Computed values

AlN(10-10), with one OH on each top Al and one H on each top N, after adsorbing 2.2 HCl per nm², A = 0.93 nm² per surface cell
functional: r2SCAN+rVV10
remark: a rebuilt layer, which a real surface needn't reach; from a provisional projection; the starting surface has a lower form
mean Cl-Al ICOHP (added Cl bonded to 1 Al): -6.76 eV
mean Cl-Al bond order ICOBI (added Cl bonded to 1 Al): 0.80

Cl-substituted, OH-terminated amorphous Al$_2$O$_3$ (rearranged, 3.6 OH nm⁻² replaced), A = 1.11 nm² per surface cell
functional: r2SCAN+rVV10
remark: a rebuilt layer, which a real surface needn't reach; from a provisional projection; one patch of a glass that a learned potential made
mean Cl-Al ICOHP (added Cl bonded to 1 Al): -7.27 eV
mean Cl-Al bond order ICOBI (added Cl bonded to 1 Al): 0.83